| Compound | Space group | Method | Formation energy per atom [eV/atom] |
|---|---|---|---|
| InTeCl | Pm | optB86b-vdW | -0.7 |
| DyTlP2Se6 | P2_1 | r²SCAN+rVV10 | -0.8 |
| ZnLiRbS2 | I-4m2 | r²SCAN | -1.3 |
| Li3RbF4 | P-62c | r²SCAN | -3.0 |
| Pt5Hg4 | I4/mmm | r²SCAN | 0.0 |
| Mg9Se8I2 | R-3m | r²SCAN+rVV10 | -1.4 |
| PdCa3Ba | Pm-3m | r²SCAN | -0.3 |
| CoCuSm2O6 | R-3 | r²SCAN | -2.4 |